Calculated properties

1. SiO2 in C2, Ge dopant on a Si site (site 2 of 3), 1 in 8: DFT (PBEsol) calculated widest gap near the Fermi level 5.168 eV, calculated gap between filled and empty levels 5.168 eV [measured: undoped SiO2 (phase not stated): band gap = 9.0 eV (300 K)]
2. Y4AgHg2In in R-3m, (11-20) face, 7.8 Å film: r2SCAN meta-GGA mean distance to the nearest neighbour 3.132 Å, distance between the film's outermost nuclei 5.764 Å, shortest distance between two atoms 2.986 Å
3. TaW2MoS8 in Pmm2, Cl dopant on a S site (next to 2 Ta and 1 W), 1 in 16: r2SCAN+D3(BJ) lattice constant a 3.201 Å, lattice constant b 12.31 Å, lattice constant c 5.554 Å, mean distance from the doped site to its 3 nearest neighbours 2.494 Å, change in volume per atom -0.064 %
4. In2PAs in I-42d, neutral P-on-As antisite, 32-atom cell, from the pure elements: DFT (PBEsol) formation energy 0.00 eV
5. beta-Si3N4, O dopant on a N site (site 1 of 2), 12.5% O: DFT (PBEsol) lattice constant a 7.744 Å, lattice constant c 2.896 Å, mean distance from the doped site to its 3 nearest neighbours 1.821 Å, change in volume per atom 2.554 %
6. ZrNi4As2 in P42/mnm, (001) face, 9.3 Å film: DFT (PBEsol) mean distance to the nearest neighbour 2.374 Å, distance between the film's outermost nuclei 7.765 Å, shortest distance between two atoms 2.275 Å
7. ordered InTe0.5S0.5, sheet: DFT (PBEsol) (remark: doubtful) electron affinity 3.99 eV
8. karrooite (MgTi2O5) in Cmcm, (001) face, 10.1 Å film: r2SCAN+rVV10 ionization potential 6.44 eV
9. PtPdSi in P-62m, (10-10) surface, 5.6 Å film: DFT (PBEsol) mean distance to the nearest neighbour 2.393 Å, distance between the film's outermost nuclei 4.111 Å, shortest distance between two atoms 2.344 Å
10. ordered W0.25Mo0.75Se2 in Pmm2: GFN1-xTB (tight binding) (remark: doubtful: it relaxed to a cell whose proportions differ from the given one's by over 8%) calculated widest gap near the Fermi level 1.110 eV, calculated gap between filled and empty levels 1.110 eV
11. TaWO4 in Cmmm, neutral vacant O site (next to 1 Ta and 2 W), 24-atom cell: DFT (PBEsol) density of states within about 0.4 eV of the Fermi level 0.333 states/eV per atom
12. ordered Zr0.5Ti0.5Se2 in P2/m, sheet, 1 layer: DFT-LDA (remark: doubtful) density of states within about 0.2 eV of the Fermi level 0.181 states/eV per atom
13. KBrF6 in R-3, (11-20) face, 7.6 Å film: DFT (PBEsol) mean distance to the nearest neighbour 1.985 Å, distance between the film's outermost nuclei 6.927 Å, shortest distance between two atoms 1.835 Å
14. In2CS in R3m: PET-OMAD-S (machine-learned potential) bulk modulus 71 GPa
15. CdAs2O6 in P-31m, neutral O interstitial, 27-atom cell, from the pure elements: DFT (PBEsol) formation energy 2.20 eV
16. C49 HfSi2, (100) face, 3.7 Å film: DFT (PBEsol) density of states within about 0.2 eV of the Fermi level 0.796 states/eV per atom
17. V2MoO8, sheet: PW91 (remark: doubtful) ionization potential 8.46 eV
18. Bi2Se in P-3m1, (10-10) face, 7.2 Å film: DFT (PBEsol) (remark: doubtful) density of states within about 0.2 eV of the Fermi level 0.378 states/eV per atom
19. MnCoPtNi in Pmm2, (110) face, 4.3 Å film: DFT (PBE) density of states within about 0.2 eV of the Fermi level 1.214 states/eV per atom, spin polarisation near the Fermi level -62.05 %, largest spin moment on one atom 3.737 μB
20. CaMgF4 in Cmmm, (010) face, 7.1 Å film: LAK electron affinity 2.58 eV
21. ordered Cd0.4Zn0.6S in Cm, neutral S-on-Cd antisite (site 1 of 2), 30-atom cell: HSE06@PBE calculated widest gap near the Fermi level 1.835 eV, calculated gap between filled and empty levels 1.835 eV
22. BaSrF2Cl2 in Imma, Se dopant on a Cl site (9-fold site), 1 in 8: PBE+D3 net spin moment of the cell 1 μB, largest spin moment on one atom 0.914 μB
23. Sc4In3AlN8 in Cm: DFT (PBEsol) lattice constant a 20.71 Å, lattice constant b 3.190 Å, lattice constant c 5.530 Å, density 6.052 g/cm³, mean distance to the nearest neighbour 2.205 Å, β of the conventional cell 95.01 °
24. Sc3AlO6 in R3: DFT (PBEsol) (remark: doubtful) mean electron effective mass 2.42 electron masses
25. FeCo2Ni in I-4m2: PET-OMat-S (machine-learned potential) bulk modulus 178 GPa
26. PbF2 in R-3m, Bi dopant on a Pb site, under -3% of biaxial strain in the (111) plane, 25% Bi: DFT (PBE) net spin moment of the cell 0.994 μB, largest spin moment on one atom 0.397 μB
27. NbS2Cl2 in C2/m, sheet, 1 layer: DFT-LDA (remark: doubtful: it includes the strain energy of another functional's geometry) formation energy -1.22 eV per atom
28. Hf3Ni2Si3 in Cmcm, Ge dopant on a Si site (next to 2 Ni), 16.7% Ge: r2SCAN+SOC density of states within about 0.4 eV of the Fermi level 0.434 states/eV per atom
29. SnGe3HfSiN8 in Pm: PET-MAD-S 1.6 (machine-learned potential) formation energy -0.46 eV per atom
30. Ti2AlN in P63/mmc, Ga dopant on an Al site, 25% Ga: DFT-LDA density of states within about 0.4 eV of the Fermi level 0.440 states/eV per atom
31. Ge2Si4C in Cm, Co substituting for Si (site 1 of 8), 1 in 16: DFT-LDA lattice constant a 12.14 Å, lattice constant b 3.532 Å, lattice constant c 10.90 Å, mean distance from the doped site to its nearest neighbour 1.845 Å, change in volume per atom -2.645 %
32. KYF4 in R-3m, (11-20) surface, 4.0 Å film: rev-vdW-DF2 electron affinity 1.80 eV